Computed values

1. single Mn atom adsorbed on Cu(100) at a biaxial strain of −3%: RPBE (remark: the same calculation in r2SCAN+rVV10 missed its lab check on metal adatoms) adatom binding energy relative to the free atom (negative = bound) -2.179 eV
2. surface reaction CH₃C(CH₂)N(ad) → CH₃CN(ad) + CH₂(ad) on Si-terminated CoSi₂(111) after deposition of 16.1 Si atoms/nm², surface cell area 1.12 nm²: optB88-vdW//rev-vdW-DF2 (remark: the same calculation in rev-vdW-DF2 missed its lab check on clean surfaces' barriers) activation energy from the adsorbed reactant 1.87 eV, Ea,rev (from separately adsorbed products) 0.50 eV, ΔΔE_TS (covered − clean, each vs. gas phase) 0.51 eV
3. interstitial hydrogen near the SiO₂-on-Si₀.₇₅Ge₀.₂₅(110) interface, Si₀.₇₅Ge₀.₂₅ strained to Si, 2.2 Å into the Si0.75Ge0.25 from interface 1, bonded to 2 Si at charge +1, bonded to 1 Si at charge -1, Fermi level at the VBM of Si0.75Ge0.25, against H2 molecules: HISS (remark: one site in one model; not checked against measurements) formation energy (q = +1) 0.59 eV, formation energy (q = 0) 1.11 eV, formation energy (q = -1) 2.09 eV
4. α-quartz SiO₂, defect pair of an Al-for-Si substitution and a Sn-for-Si substitution (AlSi–SnSi), charge +1, spin 1, about C1 symmetry, nucleus: O with 1 Al at 1.81 Å and 1 Sn at 2.05 Å, with the most spin: r²SCAN on HSE06 geometries (remark: HSE06, which gave the structure, may spread the hole too far; in a test radical the isotropic part was over 25% off the all-electron value) ¹⁷O hyperfine coupling (Axx + Ayy + Azz)/3 -43.8 MHz, anisotropic part b of the ¹⁷O hyperfine interaction (A∥ = a_iso + 2b) -57.5 MHz
5. the reaction Ru(acac)2(CO)2* → Ru(acac)(CO)2* + acac* on Al-terminated RuAl(100) precovered with 14.9 Al per nm², 1.61 nm² cell, acac: acetylacetonate: harmonic transition-state theory on rev-vdW-DF2 (remark: this method missed its lab check on clean surfaces' barriers; the layer is metastable; DFT didn't follow the whole path; may be too fast, as any rise to the separated fragments isn't counted) log10 of the reaction probability per gas-surface collision at 300 °C 0.0
6. the gas-phase oxidative addition Pt(CH3)2(CO) + Cl2 → Pt(CH3)2Cl2(CO): r²SCAN-D4//ωB97X-D3(BJ) (remark: the same calculation in ωB97M-V missed its lab check on transition metals' reaction enthalpies) enthalpy change of the reaction at 298 K -231.3 kJ mol⁻¹
7. bare Ru(0001), band of the symmetric Ru-Si stretch of SiH bonded to three Ru (one mode per cell) at the reacting site after the step SiH3* → SiH2* + H* (earlier: SiH4 dissociates at its bond to H), 1.0 nm² cell: DFT (PBEsol) (remark: such values missed their lab check in r2SCAN+rVV10; other bonds also changed, which the equation doesn't show; the product may have lower forms) harmonic vibrational wavenumber ν̃ 424 cm-1
8. Al₃YN₄ (Cm), Pd-for-Al substitution (PdAl), chemically ordered alloy, 2a site, 4 N neighbors, mean bond length 1.95 Å: r2SCAN meta-GGA shortest Pd–N separation, defect charge +3 1.82 Å, Δr(Pd) from the lattice site, q = +3 0.60 Å, shortest Pd–N separation, defect charge +2 1.94 Å, Δr(Pd) from the lattice site, q = +2 0.79 Å, shortest Pd–N separation, defect charge 0 1.98 Å, Δr(Pd) from the lattice site, q = 0 0.21 Å
9. monoclinic HfO₂ (P2₁/c), defect pair of a F-for-O substitution and a Sc-for-Hf substitution (FO–ScHf), charge -1, spin 1/2, on the O site with 3 Hf at a mean 2.08 Å, about C1 symmetry, nucleus: Hf with 7 O at 2.04 to 2.26 Å, 5.67 Å from the atom with the most spin: PBEsol on HSE06 geometries atomic spin population (Voronoi partitioning) 0.015 electrons
10. zinc-blende GaAs (F-43m), Y on Ga's site, in its lowest form at each charge: r2SCAN meta-GGA Ω_rel at q = 0 21.1 Å3, formation energy sensitivity to equibiaxial tensile strain in the (001) plane for the defect with charge 0, ∂E_form/∂ε -109 meV/%, strain derivative of the defect formation energy under uniaxial tension along [110], charge state 0 -54 meV/%
11. amorphous oxide of Ga and Zn in the atomic ratio 1:2, O atom (bonded to 1 Ga and 2 Zn at 1.85 to 1.92 Å), no defects, quench #6: r²SCAN with semicore states (remark: such values missed their lab check; a learned potential made the glass) electric quadrupole coupling constant C_Q of the O-17 nucleus 4.59 MHz
12. amorphous Ga-Zn oxide (Ga:Zn = 1:5), O atom (bonded to 4 Zn at 1.94 to 2.23 Å), defect-free, quenched sample 6: r²SCAN with semicore states (remark: such values missed their lab check; a learned potential made the glass) electric quadrupole coupling constant C_Q of the O-17 nucleus -1.52 MHz
13. GaAlAs2 (P-4m2) with Be on 12.5% of the Ga sites (1.4×10²¹ cm⁻³), ordered alloy, periodic array of neutral dopants, at the undoped r2SCAN lattice, no spin-orbit coupling: HSE06 on r²SCAN geometries (remark: this method missed its lab check) calculated band gap change of the undoped host at the same hole concentration in a jellium background -0.009 eV, shift of the absorption edge to higher energy in the dopant-free host with the same number of holes in jellium 0.376 eV, optical mass of the pristine host at the same hole density with compensating jellium 0.494 m_e, unscreened plasma energy of the undoped host at the same hole concentration with a jellium background 1.95 eV
14. amorphous In-Ga-O (In:Ga = 1:5) containing one interstitial N₂ molecule: HSE06 (relaxed in HSE06) (remark: a learned potential made the glass; not checked against measurements; a lower hop is often missed; one hop doesn't show how mobile it is) spread (1σ) over sites adjacent to voids in the lowest barrier for an elementary N₂ diffusion step at charge 0 0.78 eV
15. SiGe etching by aqueous HF₂⁻ plus NH₄⁺ (cluster Ge(SiH₃)₂(OH)-SiH₃, Ge-Si bond broken), 3 extra explicit H2O, preassociated etchant at 1 mol/L, alternative to the lowest path found, direct route, no adduct: ωB97M-V/C-PCM//B3LYP-D4 (remark: this method missed its lab check; ωB97M-V's barriers for Ge and SiGe are far above those from measured etch rates) Gibbs free energy barrier at 25 °C (largest rise from the reactants or any preceding minimum) 161.9 kJ mol⁻¹
16. cleavage of the W–O bond by aqueous HF₂⁻ in the WO₂(OH)-OWO₂OH cluster model of WO₃, 3 additional explicit water molecules, 1 M etchant, alternative to the lowest pathway found, incoming group binds to the metal first: ωB97M-V/C-PCM//B3LYP-D4 (remark: this method missed its lab check; the metal has fewer neighbors than in many solids, so may react far more easily than its film; the metal may hold too few waters; ωB97M-V's barriers on metals are below measured ones; forms with a further bridge, which can be much lower, were left out) Gibbs free energy barrier at 25 °C (largest rise from the reactants or any preceding minimum) 71.5 kJ mol⁻¹
17. amorphous mixed oxide of indium, gallium and zinc in the atomic proportions 3:2:1, O atom (bonded to 3 In and 1 Ga; 2.80 Å from the defect) at an O vacancy holding one H (charge +1; as H on metal; the missing O was bonded to 1 Ga and 3 Zn; nearest metals Ga at 1.8 Å, Zn at 2.1 Å, Zn at 2.4 Å, Zn at 2.5 Å and In at 3.2 Å): r2SCAN meta-GGA (remark: not checked against measurements; a learned potential made the glass; without the cell's charged background, about 0.2 eV higher per unit of positive charge; with the core hole its sign may differ) initial-state O 1s core-level shift (CLS) from the mean O binding energy in the defect-free film 0.09 eV, initial-state ΔBE(O 1s) vs. the same atom without the defect -0.20 eV
18. bare Al(111), C atom (bonded to 3 H and N; one of 6 alike) of intact adsorbed HfCp(NMe2)3, coverage 0.91 per nm²: r²SCAN ΔSCF on r²SCAN+rVV10 geometries (remark: not checked against measurements; the hole is probably overscreened in this small cell; a charge-transfer final state, so the main line may lie higher) ΔBE(C 1s) vs. C bonded to 3 H and N in HfCp(NMe2)3(g) (adsorbate-free surface work function added) 0.51 eV, final-state (screening) part of the C 1s shift (relative to C bonded to 3 H and N in gaseous HfCp(NMe2)3, after adding the adsorbate-free surface's work function) -1.04 eV
19. bismuth adatom on molybdenum (100): DFT (PBEsol) shortest distance to an Mo atom at the most stable adsorption site 2.85 Å, perpendicular height over the clean surface's highest atom, in the most favorable site 1.76 Å, Bader charge at the most stable site -0.40 e, unsigned Hirshfeld spin moment of the adatom in its ground-state adsorption site 0.00 Bohr magnetons
20. alpha-Al2O3 (R-3c), Zr on Al's site next to Zr on Al's site, charge +1, spin 1/2, about D3 symmetry, nucleus: Al with 6 O at 1.83 to 2.01 Å, 3.51 Å from the atom with the most spin, mean of 6 alike: HSE06 hybrid DFT (remark: the isotropic part lacks core polarization) isotropic ²⁷Al HFCC 2.19 MHz, b(²⁷Al) = (A∥ − A_iso)/2 0.37 MHz
21. the gas-phase reaction MoH2Cp2 + SiF(OSiH3)3 → MoH2CpF + Si(OSiH3)3(cyclo[CHCHCHCHCH]), second reactant: a molecular model of a fluoride; surface modeled: silica: ωB97X-D3(BJ) ΔS of reaction at 1 bar and 298 K 25.0 J/(mol K), ΔZPE of reaction -6.0 kJ mol⁻¹
22. Si (Fd-3m), Hf interstitial at the interstitial-type Frank partial dislocation, Burgers vector 1/3⟨111⟩, line along ⟨110⟩, fault plane (111), core structure: 5/7 ring, with every atom fourfold, one defect per 15.4 Å of line: r2SCAN meta-GGA (remark: not checked against measurements) core-site defect level (+1/0) above bulk Ev 0.20 eV, charge transition level ε(+1/0) in the bulk, relative to the VBM 0.63 eV, charge transition level ε(0/-1) in the bulk, relative to the VBM 0.72 eV
23. clean silver (111) surface, ordered monolayer of the phosphonic acid C12H24F3O3P (R-PO(OH)2 → RPO3H* + ½ H2, R = 12,12,12-trifluorododecyl): BEEF-vdW on rev-vdW-DF2 geometries (remark: this kind of calculation missed its lab check) packing density with the lowest energy per molecule among 3.47, 3.97 and 4.63 3.47 molecules/nm²
24. aqueous conversion of [NiBr2(H2O)4] (octahedral, triplet) to [NiBr2(H2O)3] (square pyramidal, triplet), reaction balanced with liquid water: ωB97M-V/SMD//B3LYP-D4 with no outer waters (remark: not checked against measurements) standard Gibbs energy change (ΔG°, 25 °C) 18.4 kJ mol⁻¹
25. vapor-phase conversion of BBr₃ and SiCl₄ into BBr₂Cl and SiBrCl₃ by exchange of ligands: PBE0-D3(BJ)//ωB97X-D3(BJ) (remark: not checked against measurements) enthalpy of activation at 298 K (singlet pathway, from separated reactants) 119.5 kJ mol⁻¹
26. silicon nitride wet-etch step in which aqueous F⁻ with NH₄⁺ breaks the Si-N bond of the model cluster Si(NH₂)F₂-N(SiH₃)₂, associative mechanism, 3 additional explicit waters, preformed etchant complex at 1 mol/L: PBE0-D3(BJ)/SMD//B3LYP-D4 (remark: this method missed its lab check; the vibrations don't confirm a saddle) ΔG of TS1 for Si-F bond formation at 25 °C with respect to the separate reactants 31.6 kJ mol⁻¹
27. pristine Rh(111), band of the umbrella of CH3 bonded to In (2 modes per cell) at the reacting site after the step InMe3 → InMe2* + Me*, cell area 1.0 nm²: rev-vdW-DF2 (remark: such values missed their lab check in r2SCAN+rVV10; the product may have lower forms) harmonic freq. (intensity-weighted avg.) 1088 cm-1
28. reaction Sc(Me-amd)Cp2* → Sc(Me-amd)(Cp)* + (Cp)* on Sc/Si-terminated ScSi(010) (axes c < a < b), Me-amd: N,N'-dimethylacetamidinate: harmonic transition-state theory on r²SCAN+rVV10//rev-vdW-DF2 (remark: the same calculation in rev-vdW-DF2 missed its lab check on barriers) log10 of the reverse rate coefficient in s⁻¹ per surface site at 300 °C, for unit coverages of the reacting species 4.6, log10 of the reaction probability per gas-surface collision at 300 °C 0.0
29. Si₂N₂O (amorphous, surface groups per nm²: 1.7 NH₂, 3.4 OH, 3.4 NH), etch step (*O)SiF3 + HCl(g) → *OH + SiClF3(g) (HCl breaking the last Si-O back bond; once the site has reacted with 2 HF; the site also has a dative bond to *NH2), the Si atom with initial neighbours F 1.64 Å, F 1.64 Å, F 1.67 Å, N 1.75 Å, O 1.77 Å, cleaving its 1.77 Å bond, 1.18 nm² slab cell: HSE06-D3(BJ)//r²SCAN+rVV10 (remark: not checked against measurements; its edge-sharing tetrahedra may be unusually reactive; one patch of a glass that a learned potential made; one site of one small amorphous model; the reference surface relaxed to a lower form; the surface is metastable, as it has a lower form) reaction energy ΔEr (free reactants → free products) 0.26 eV
30. reaction Ir(EtCp)(chd)* → Ir(cyclo[CH2CHCHCHCHCH])(EtCp)* + H* on Ir(100), chd: 1,3-cyclohexadiene: optB88-vdW//rev-vdW-DF2 (remark: the same calculation in rev-vdW-DF2 missed its lab check; an adsorbed state has a lower form, perhaps behind a barrier) activation energy from the adsorbed reactant 0.73 eV
31. freestanding (001)-oriented antipolar Pbca Hf₀.₅Zr₀.₅O₂ thin film with a thickness of 6 cation layers, uncapped, strained -3% along both in-plane axes, Hf and Zr each occupying every other cation plane, face indexed on a 10.0 × 5.2 × 5.1 Å lattice: r²SCAN on r²SCAN+rVV10 geometries (remark: not checked against measurements; it may have no barrier to the lower form; only metastable) specific surface energy (mean of both faces, relative to the equally strained crystal) 1.86 J/m2, formation energy from unstrained monoclinic (P21/c) bulk 629.0 meV per cation, absolute electrostatic potential energy difference between the vacuum regions on either side of the slab 0.00 eV
32. amorphous oxide of Ga and Zn in the atomic ratio 2:1, O atom (bonded to 2 Ga and 2 Zn; 3.64 Å from the defect) at interstitial H (charge -1; as a hydroxyl; nearest metals Ga at 2.5 Å, Zn at 2.5 Å, Ga at 2.5 Å, Ga at 2.7 Å and Ga at 2.8 Å): r2SCAN meta-GGA (remark: such values missed their lab check; a learned potential made the glass; metals trap two of the electrons) electric quadrupole coupling constant C_Q of the O-17 nucleus 2.66 MHz, electric-field-gradient (EFG) asymmetry η 0.47